ErNiSi (Pnma) by PBE (remark: 4f levels left out) => theoretical k-mesh bandgap (can be wider than the actual bandgap, values under 0.1 eV given as 0) 0.00 eV
Ga3CoBa2O8 (#4) by r2SCAN => theoretical k-mesh bandgap (can be wider than the actual bandgap, values under 0.1 eV given as 0) 0.78 eV
Sn3FeSc2Mg (#62) by PBE => theoretical k-mesh bandgap (can be wider than the actual bandgap, values under 0.1 eV given as 0) 0.00 eV
LaSVO6 (C2/c) by r2SCAN => theoretical k-mesh bandgap (can be wider than the actual bandgap, values under 0.1 eV given as 0) 0.88 eV
Fe10V2Nd (#71) by PBE (remark: 4f levels left out) => theoretical k-mesh bandgap (can be wider than the actual bandgap, values under 0.1 eV given as 0) 0.00 eV
ordered GdPd3Ga1.5Al7.5 (#155) by PBE+U => theoretical k-mesh bandgap (can be wider than the actual bandgap, values under 0.1 eV given as 0) 0.00 eV
Ba3LaMn2O8 (Amm2) by PBE+U => theoretical k-mesh bandgap (can be wider than the actual bandgap, values under 0.1 eV given as 0) 0.00 eV
CdCrB3O7 (Cmme) by r2SCAN => theoretical k-mesh bandgap (can be wider than the actual bandgap, values under 0.1 eV given as 0) 2.46 eV
MnYGdSe4 (#4) by PBE+U => theoretical k-mesh bandgap (can be wider than the actual bandgap, values under 0.1 eV given as 0) 0.70 eV
Mn2Ti3Na4O12 (#147) by PBE+U => theoretical k-mesh bandgap (can be wider than the actual bandgap, values under 0.1 eV given as 0) 1.63 eV
V2PbLiF9 (#15) by PBE+U => theoretical k-mesh bandgap (can be wider than the actual bandgap, values under 0.1 eV given as 0) 2.52 eV
CdFe2Tb3 (#227) by PBE (remark: 4f levels left out) => theoretical k-mesh bandgap (can be wider than the actual bandgap, values under 0.1 eV given as 0) 0.00 eV
Cr6Cu2B4O17 (#8) by r2SCAN => theoretical k-mesh bandgap (can be wider than the actual bandgap, values under 0.1 eV given as 0) 0.46 eV
GaCoMgO4 (#74) by PBE+U => theoretical k-mesh bandgap (can be wider than the actual bandgap, values under 0.1 eV given as 0) 2.20 eV
InTl2Eu4Dy (#140) by PBE+U (remark: 4f levels left out) => theoretical k-mesh bandgap (can be wider than the actual bandgap, values under 0.1 eV given as 0) 0.00 eV
Mn2LiO2F3 (#63) by r2SCAN => theoretical k-mesh bandgap (can be wider than the actual bandgap, values under 0.1 eV given as 0) 1.13 eV
NiPrAs (#194) by PBE (remark: 4f levels left out) => theoretical k-mesh bandgap (can be wider than the actual bandgap, values under 0.1 eV given as 0) 0.00 eV
Os3VB4 (#63) by PBE => theoretical k-mesh bandgap (can be wider than the actual bandgap, values under 0.1 eV given as 0) 0.00 eV
NaB2VO6 (Pmn21) by r2SCAN => theoretical k-mesh bandgap (can be wider than the actual bandgap, values under 0.1 eV given as 0) 2.26 eV
InCoF5 (#63) by r2SCAN => theoretical k-mesh bandgap (can be wider than the actual bandgap, values under 0.1 eV given as 0) 1.93 eV
CsK3Cr2F12 (P-4m2) by PBE+U => theoretical k-mesh bandgap (can be wider than the actual bandgap, values under 0.1 eV given as 0) 1.91 eV
Cs2Cr2V2O9 (P1) by r2SCAN => theoretical k-mesh bandgap (can be wider than the actual bandgap, values under 0.1 eV given as 0) 0.67 eV
CrSmS3 (#62) by PBE (remark: 4f levels left out) => theoretical k-mesh bandgap (can be wider than the actual bandgap, values under 0.1 eV given as 0) 0.39 eV
GaRhEu (#62) by PBE+U => theoretical k-mesh bandgap (can be wider than the actual bandgap, values under 0.1 eV given as 0) 0.00 eV
Co4Li3SbO8 (#12) by PBE+U => theoretical k-mesh bandgap (can be wider than the actual bandgap, values under 0.1 eV given as 0) 1.71 eV
CoEr3Si3 (#12) by PBE (remark: 4f levels left out) => theoretical k-mesh bandgap (can be wider than the actual bandgap, values under 0.1 eV given as 0) 0.00 eV
VSrKO3 (#64) by PBE+U => theoretical k-mesh bandgap (can be wider than the actual bandgap, values under 0.1 eV given as 0) 1.63 eV
NiLuCa3O6 (#167) by PBE+U => theoretical k-mesh bandgap (can be wider than the actual bandgap, values under 0.1 eV given as 0) 0.00 eV
VFe2As3O12 (#35) by r2SCAN => theoretical k-mesh bandgap (can be wider than the actual bandgap, values under 0.1 eV given as 0) 0.00 eV
Ru4Co3BaO12 (#204) by PBE+U => theoretical k-mesh bandgap (can be wider than the actual bandgap, values under 0.1 eV given as 0) 0.00 eV
NiAgRbO2 (#66) by PBE+U => theoretical k-mesh bandgap (can be wider than the actual bandgap, values under 0.1 eV given as 0) 0.00 eV
NiCoNa3O4 (#63) by r2SCAN => theoretical k-mesh bandgap (can be wider than the actual bandgap, values under 0.1 eV given as 0) 0.73 eV